Simulation summary

Task: estimate the r2SCAN+rVV10 result for a short-circuited Mo(110)/HfO2(001)/Mo(110) capacitor with a polar Pca2_1 film (single-domain ferroelectric 6 cation planes thick, misfit taken up by straining bcc Mo, abrupt interfaces, taking P = 0 for cubic fluorite) (remark: not checked against measurements; the film is so thin that its interfaces distort its middle).
Answer: out-of-plane polarization at the film center normalized to the bulk value 106 %

Q: What does r2SCAN+rVV10 give for a short-circuited Pt(111)/wurtzite Al0.67Sc0.33N(0001)/Pt(111) capacitor (8 cation planes thick, ordered alloy with zigzag chains of the rarer cation, fcc Pt strained to fit the film, abrupt single-domain model, with 2/3 N added for each outermost cation at its top interface, polarized toward the top interface) (remark: not checked against measurements)?
A: The out-of-plane polarization at the film center normalized to the bulk value is 101 %.

Q: What does r2SCAN+rVV10 give for a shorted capacitor of wurtzite AlN (0001) between O-ended IrO2(100) electrodes (8 cation planes thick, rutile IrO2 strained to fit the film, single domain) (remark: not checked against measurements; an electrode reconstructed; an interface reacted)?
A: The out-of-plane polarization at the film center normalized to the bulk value is 99 %.

Task: estimate the r2SCAN+rVV10 result for a tetragonal BaTiO3(001) film (space group P4mm) between two short-circuited NiO2-terminated LaNiO3(001) electrodes (abrupt interfaces, cubic-phase perovskite LaNiO3 strained to match a single-domain, BaO-terminated film of 17 cation planes) (remark: not checked against measurements; a band edge is near the Fermi level in r2SCAN+rVV10, so carriers may spill into the film).
Answer: out-of-plane polarization at the film center normalized to the bulk value 67 %

Q: What does r2SCAN+rVV10 give for a shorted capacitor of polar (Pca21) Hf0.5Zr0.5O2 (111) between Ru(0001) electrodes (6 cation planes thick, ordered alloy, hcp Ru strained to fit the film, abrupt single-domain model, polarization counted from cubic fluorite, with W in place of all the outermost cations and 1 O added for each outermost cation at its top interface, polarized toward the top interface) (remark: not checked against measurements; the film became distorted at an interface)?
A: The out-of-plane polarization at the film center normalized to the bulk value is 82 %.

Q: What does r2SCAN+rVV10 give for a shorted capacitor of polar (Pca21) ZrO2 (001) between CoAl(110) electrodes (8 cation planes thick, CsCl-type CoAl strained to fit the film, abrupt single-domain model, polarization counted from cubic fluorite) (remark: not checked against measurements; the electrode is strained by up to 6.5%)?
A: The out-of-plane polarization at the film center normalized to the bulk value is 120 %.

Task: estimate the r2SCAN+rVV10 result for a shorted capacitor of wurtzite AlN (0001) between CoSi2(110) electrodes (8 cation planes thick, fluorite-type CoSi2 strained to fit the film, abrupt single-domain model) (remark: not checked against measurements).
Answer: out-of-plane polarization at the film center normalized to the bulk value 102 %

Task: estimate the r2SCAN+rVV10 result for a short-circuited W(110)/Hf0.5Zr0.5O2(001)/W(110) capacitor with a polar Pca2_1 film (8 cation layers thick, ordered alloy, bcc W strained to match the film, abrupt interfaces, single domain, polarization relative to cubic fluorite, 1/2 extra N per outermost cation at the top interface, P pointing toward that interface) (remark: not checked against measurements).
Answer: out-of-plane polarization at the film center normalized to the bulk value 106 %

Q: What does r2SCAN+rVV10 give for a wurtzite Al0.67Sc0.33N(0001) film sandwiched between Ti-terminated TiN(111) electrodes under short-circuit conditions (8 cation planes thick, ordered alloy with zigzag chains of the rarer cation, at -1% biaxial strain, rock-salt TiN strained to fit the film, abrupt single-domain model) (remark: not checked against measurements; the electrode is strained by up to 6.5%)?
A: The out-of-plane polarization at the film center normalized to the bulk value is 105 %.

Q: What does r2SCAN+rVV10 give for a shorted capacitor of wurtzite AlN (0001) between W(110) electrodes (6 cation planes thick, bcc W strained to fit the film, abrupt single-domain model) (remark: not checked against measurements; the film is so thin that its interfaces distort its middle)?
A: The out-of-plane polarization at the film center normalized to the bulk value is 102 %.

Task: estimate the r2SCAN+rVV10 result for a short-circuited IrAl(110)/HfO2(001)/IrAl(110) capacitor with a ferroelectric Pca2_1 film (monodomain ferroelectric 8 cation layers thick, CsCl-phase IrAl strained to be commensurate with it, sharp interfaces, zero of polarization at cubic fluorite) (remark: not checked against measurements).
Answer: out-of-plane polarization at the film center normalized to the bulk value 103 %

Q: What does r2SCAN+rVV10 give for a short-circuited W(110)/HfO2(001)/W(110) capacitor with a polar Pca2_1 film (single-domain ferroelectric 8 cation planes thick, misfit taken up by straining bcc W, abrupt interfaces, taking P = 0 for cubic fluorite) (remark: not checked against measurements)?
A: The out-of-plane polarization at the film center normalized to the bulk value is 107 %.